{"compound": "(111) surface of CaF₂", "system": "reaction Ca(CO)2* + 2 F* → Ca vacancy + CaF2(CO)2(g) at a top Ca atom (originally bonded to 7 F), 1.52 nm² supercell", "method": "HSE06-D3(BJ)//r2SCAN+rVV10", "remark": "not checked against measurements; a state may be metastable", "desorption energy of the etch product [eV]": 3.25}
{"compound": "vitreous SnO₂", "system": "reaction Sn-O + NH3 → Sn-NH2 + H-O of one molecule with one Sn-O bond, at the saddle point for one 2.05 Å bond chosen for a low-lying saddle, Sn under attack bound to 5 O, departing O bound to 3 Sn at 106° and 126° from the bond", "method": "r2SCAN+rVV10", "remark": "a learned potential made the glass; other bonds change too; the attacked bond doesn't fully break", "imaginary wavenumber with the rest of the glass held still [cm-1]": 247, "distance from the attacked Sn to the leaving O [Å]": 2.26, "distance from the attacked Sn to the molecule's N [Å]": 2.50, "distance from the molecule's N to the transferred H [Å]": 1.43, "distance from the leaving O to the transferred H [Å]": 1.08}
{"compound": "Ga interstitial near the amorphous Al₂O₃/amorphous InGaZn₄O₇ interface", "system": "1.0 Å inward from interface 1 in amorphous InGaZn₄O₇, bonded to 5 O at q = +3 and to 3 O + 1 Zn at q = +1", "method": "DFT (r2SCAN)", "remark": "one site in one model; one charge is only metastable; includes a wider rearrangement of the stack; the defect moves or rebonds away from this site; the same calculation in HSE06 missed its lab check", "transition level above valence band of amorphous InGaZn4O7 (+3/+2) [eV]": 2.82, "transition level above valence band of amorphous InGaZn4O7 (+3/+1) [eV]": 2.04}
{"compound": "non-centrosymmetric orthorhombic Pca21 HfO₂ co-substituted with N on 1.56% of the anion positions and H on 1.56% of the anion positions", "system": "no applied stress or strain, modeled with a Hf₃₂O₆₂NH cell", "method": "hybrid DFT (HSE06)", "remark": "not checked against measurements", "mean optical permittivity": 4.48}
{"compound": "a-InGaO (In:Ga = 3:1)", "system": "O atom (bonded to 3 In at 2.12 to 2.19 Å), pristine, quenched model 5", "method": "LAK on r2SCAN geometries", "remark": "such values missed their lab check; a learned potential made the glass", "quadrupole coupling C_Q of ¹⁷O [MHz]": 2.82}
{"compound": "surface decomposition of Al(C₂H₅)Cl* to Al(C₂H₅)* + Cl* on the Al termination of Ni₂Al₃(101̄1)", "method": "r2SCAN+rVV10//rev-vdW-DF2", "remark": "this method puts whole depositions too far uphill", "reaction energy (each species adsorbed separately) [eV]": -0.48}
{"compound": "Ru4 supported on trimethylsilylated α-cristobalite SiO₂(101) with OSiMe3 and OH surface densities of 2.4 and 2.4 nm⁻², respectively", "system": "adsorbed without reacting with the surface", "method": "HSE06+D3(BJ)//r2SCAN+rVV10", "remark": "the same calculation in r2SCAN+rVV10 missed its lab check; may include a change of the surface itself; an atom lies within the surface; the flat form isn't level", "energy of the heaped or upright form less the flat-lying form [eV]": -0.02}
{"compound": "clean (010) surface of β-Ga₂O₃", "system": "surface Ga atom (bonded to 3 O, and to N of the adsorbate; 0.1 Å below the adsorbate-free surface's top heavy atom) beside the adsorbed product of the step NH3 → NH2* + H* (NH3 dissociates at a bond to H), at a coverage of 0.73/nm²", "method": "HSE06 ΔSCF on r2SCAN+rVV10 geometries", "remark": "its lab check passed, but had no case like this; the surface is metastable, as it has a lower form; its calibration, in a metal, may not carry over; the product may have lower forms", "core-level Ga 2p3/2 binding energy (from the vacuum level of the adsorbate-free surface, calibrated to one measured line) [eV]": 1123.94}
{"compound": "F-doped Σ9 (221)[11̄0] symmetric tilt grain boundary in fcc Ir", "system": "sitting substitutionally on Ir positions, solute excess counted as 1.13 solute atoms per nm²", "method": "r2SCAN + Landauer transport", "remark": "this method missed its lab check on pure metals' clean boundaries; may not be converged", "specific resistance added to the clean boundary's [fΩ m²]": 0.020, "specific resistance [fΩ m²]": 0.654, "mean electron reflection probability [%]": 56.2, "Landauer conductance per area [×10¹⁵ S/m²]": 0.8582}
{"compound": "β-Si₃N₄(0001) slab terminated by 6.0 OH and 6.0 NH per square nanometer of surface", "system": "N atom (in C16H40N4Ta, which has no bond to the surface; bonded to C and Ta) of reacted Ta(NtBu)(NEt2)3 (turned into C16H40N4Ta (with H from the slab, with no bond to the surface)), at a coverage of 0.67/nm²", "method": "r2SCAN on r2SCAN+rVV10 geometries", "remark": "the surface is metastable, as it has a lower form; other products may be lower", "Bader charge of N (ground state) [e]": -1.27, "Bader charge of N (with the core hole, counting its charge) [e]": -1.13, "adsorbate's gain of Bader electrons with the core hole (which overstates the charge transfer)": 0.06}
{"compound": "Ti(N(CH3)2)3Cp adsorbed on Si-terminated C54-TiSi2(111) precovered with 2.8 (Cp) per nm²", "system": "supercell area of 1.82 nm²", "method": "optB88-vdW//rev-vdW-DF2", "remark": "the same calculation in rev-vdW-DF2 missed its lab check on clean surfaces; it binds differently on the clean surface", "change in adsorption energy from the clean surface (positive if weaker) [eV]": 0.42}
{"compound": "3C-SiC", "system": "C-vacancy pair (C_Si–V_Si), 3C polytype, charge -1, Cs symmetry, local vibrational mode: the highest of 3, mostly of atoms other than the defect's C, in a phonon gap", "method": "DFT (r2SCAN)", "share of the mode's kinetic energy (on a C 1.69 Å from the defect's C, the highest in share of 3 such)": 0.29, "share of the mode's kinetic energy (on a C 1.69 Å from the defect's C, the 2nd highest in share of 3 such)": 0.22, "share of the mode's kinetic energy (on a C 1.69 Å from the defect's C, the 3rd highest in share of 3 such)": 0.10, "share of the mode's kinetic energy (on the defect's C)": 0.04}
{"compound": "Ni at the (11-24)[1-100] symmetric tilt grain boundary in hcp Ru", "system": "substituting on the most open Ru site, one solute atom per 0.65 nm²", "method": "DFT (r2SCAN)", "remark": "this method missed its lab check", "segregation energy from a substitutional site in bulk Ru (negative if bound) [eV]": -0.24}
{"compound": "the reactant complex of the gas-phase protolysis TaCl2F3 + HCl → TaCl3F2 + HF", "system": "singlet", "method": "r2SCAN-D4//ωB97X-D3(BJ)", "remark": "not checked against measurements", "enthalpy at 298 K relative to the separated reactants [kJ/mol]": -21.6}
{"compound": "cubic InSb", "space_group": "F4̄3m, cubic", "system": "(111) cleavage, cleavage between adjacent In and Sb planes spaced 2.84 Å apart", "method": "DFT (r2SCAN)", "remark": "on a k-mesh that may miss the band edges", "theoretical band gap (at a rigid opening of 0.15 Å) [eV]": 0.00, "theoretical band gap (at a rigid opening of 0.3 Å) [eV]": 0.00, "theoretical band gap (at a rigid opening of 0.45 Å) [eV]": 0.00, "theoretical band gap (at a rigid opening of 0.6 Å) [eV]": 0.00, "theoretical band gap (at a rigid opening of 0.64 Å) [eV]": 0.00, "theoretical band gap (at a rigid opening of 0.8 Å) [eV]": 0.00}
{"compound": "TiN", "space_group": "Fm-3m", "system": "cleavage through a sheet of S on N sites in the (100) plane, 2.79 S per nm² or 1 per 4 primitive cells of the plane, neutral cell, cut between atomic planes 2.12 Å apart, with Ti and N outermost on both sides", "method": "DFT (r2SCAN)", "rigid separation energy (at a rigid opening of 2.2 Å) [J/m²]": 2.776, "rigid separation energy (rigidly separated, far apart) [J/m²]": 3.067}
{"compound": "gas-phase dissociative electron attachment e⁻ + Ti(iPr)Cl3 → Ti(iPr)Cl2⁻ (rearranged) + Cl", "method": "CCSD(T)//ωB97X-D3(BJ)", "remark": "not checked against measurements; some of this molecule's thresholds have a large triples correction", "thermochemical threshold energy at 0 K [eV]": 3.10}
{"compound": "slab of Al₀.₂₅Ga₀.₇₅N with Si₃N₄-covered polar faces", "system": "N atom (bonded to 4 Ga at 1.93 to 1.97 Å; 2.3 Å from the defect's centre; 3.8 Å into the Al0.25Ga0.75N from the interface at the metal face (0001) of Al0.25Ga0.75N) at interstitial H (charge -1; 5.1 Å into the Al0.25Ga0.75N from the interface at the metal face (0001) of Al0.25Ga0.75N) in a stack", "method": "r2SCAN ΔSCF on HSE06 geometries", "remark": "atoms' shifts narrowly missed their lab check; one small model of the interface", "core-level N 1s binding-energy shift (relative to the same atom without the defect) [eV]": -0.57}
{"compound": "HCN* → CH* + N* on Pt(111)", "method": "rev-vdW-DF2", "C-N distance in the transition state (breaking bond) [Å]": 1.80, "magnitude of the transition state's imaginary frequency (rigid slab) [cm-1]": 389, "net Bader charge on the adsorbate in the transition state [e]": -0.61, "zero-point correction to the forward barrier [eV]": -0.06}
{"compound": "clean NiO(100) slab", "system": "etch step *OH + *OH → *O + H2O(g) (H2O forming from OH and a neighbouring OH; once the site has reacted with 2 HBr), 1.38 nm² supercell", "method": "rev-vdW-DF2//r2SCAN+rVV10", "remark": "not checked against measurements; no Hubbard U; other bonds change too; the initial surface may have a lower form", "reaction energy (to the separated products) [eV]": 0.51}
{"compound": "reaction [Hf(OH)₄(H₂O)₂] + C₉H₇NO ⇌ [Hf(C₉H₆NO)(OH)₃(H₂O)] + 2 H₂O in aqueous solution", "system": "ligand, in any protonation state: 8-hydroxyquinolinate", "method": "ωB97M-V/SMD//B3LYP-D4 with 12 explicit outer waters", "remark": "not checked against measurements, and ωB97M-V/SMD's mean absolute error on binding constants is 2.5 log units", "log10 of the equilibrium constant at 25 °C": 8.7, "standard Gibbs energy of reaction at 25 °C [kJ/mol]": -49.5}
{"compound": "[Ba(H₂SiO₄)(H₂O)₈] in water", "system": "capped square antiprismatic, singlet, ligand bound by 1 O, protonated at O ×2; ligand, in any protonation state: silicate", "method": "ωB97M-V/SMD//B3LYP-D4 with 12 explicit outer waters", "total intrinsic atomic orbital charge on the outer waters [e]": -0.10}
{"compound": "amorphous In-Ga-Zn oxide (In:Ga:Zn = 10:1:1)", "system": "O atom (bonded to 4 In; 2.99 Å from the defect) at an O vacancy holding one H (charge +1; as H on metal; the missing O was bonded to 4 In; nearest metals In at 2.1 Å, In at 2.1 Å, In at 2.5 Å, In at 2.9 Å and Zn at 3.7 Å)", "method": "HSE06 on r2SCAN geometries", "remark": "such values missed their lab check; a learned potential made the glass", "quadrupole coupling C_Q of ¹⁷O [MHz]": -2.17}
{"compound": "hydroxylated α-Al2O3(0001), with 15.3 bridging OH per nm²", "system": "reaction O-H* + O-Al(OiPr)2* → (O)2Al(OiPr)* + iPrOH (later ligand exchange; following O-H* + Al(OiPr)3 → O-Al(OiPr)2* + iPrOH; the grafted Al is bonded to one O and two OH of the surface), 1.37 nm² cell", "method": "transition-state theory on rev-vdW-DF2//r2SCAN+rVV10", "remark": "r2SCAN+rVV10 missed its lab check on barriers; the products lie above the transition state", "log10 of the rate constant of crossing the barrier in s⁻¹ (100 °C)": 9.0, "log10 of the rate constant of crossing the barrier in s⁻¹ (200 °C)": 9.8, "log10 of the rate constant of crossing the barrier in s⁻¹ (300 °C)": 10.3, "log10 of the rate constant of crossing the barrier in s⁻¹ (400 °C)": 10.7}